DFT results

Within MACE-MPA-0 (machine-learned potential), NbLiSe3 (R-3) is found to have a bulk modulus B0 of 23 GPa.

A sheet of Ge2STe (Pmc21) (4 layers) was studied in r2SCAN+rVV10 (remark: doubtful), where its electron effective mass equals 0.58 m_e.

The (110) surface of MoNi2Cu (P4/mmm) (3.7 Å film) was studied in DFT-HSE06, where its work function φ equals 4.60 eV.

Within DFT-r2SCAN, Cd at the Mn position (Cd(Mn)) (4-fold site) in Mn5CuS8 (I-4m2) (1 in every 10 substituted) (remark: doubtful) is found to have an energy of substitution of 0.93 eV.

Within DFT-HSE06, the (11-20) surface plane of Ta2N (P-31m) (slab thickness = 5.3 Å) is found to have an average DOS within approximately ±0.2 eV of the Fermi level of 0.664 states/eV per atom.

Within DFT-HSE06, a neutral Sr vacancy (V(Sr)) (17-fold site) in Zn2Mg9Sr3 (Immm) (simulation box of 42 atoms) is found to have an average DOS within approximately ±0.4 eV of the Fermi level of 0.450 states/eV per atom.

The (11-20) surface plane of TiSrO3 (R-3) (slab thickness = 8.0 Å) was studied in DFT-PBEsol, where its specific surface energy equals 0.65 J m-2.

Within HSEsol, the (0001) surface plane of Mo2VTi2 (R-3m) (slab thickness = 18.0 Å) is found to have a work function φ of 3.51 eV.

Within DFT-HSE06, the (100) surface plane of YLaBC2 (I4mm) (slab thickness = 5.6 Å) is found to have an average DOS within approximately ±0.2 eV of the Fermi level of 0.497 states/eV per atom.

Within DFT-r2SCAN, a neutral Ba vacancy (V(Ba)) in SnNi2BaSb (P4/nmm) (simulation box of 30 atoms) is found to have a mean outward relaxation of the nearest neighbours around the defect of -0.043 Å and a max. displacement of host atoms of 0.089 Å.

Within PBEsol+D3(BJ), Bi2SnAu (Pmmn) is found to have an average DOS within approximately ±0.2 eV of the Fermi level of 0.476 states/eV per atom.

Pt3TeSe3S2 (Cm) was studied in r2SCAN+D3(BJ), where its mass per unit volume equals 8.840 g/cm3, its ⟨dNN⟩ equals 2.463 Å, its lattice parameter along the a axis equals 12.36 Å, its b equals 3.719 Å, its c lattice constant equals 8.392 Å and its β angle of the conventional unit cell equals 98.98 °.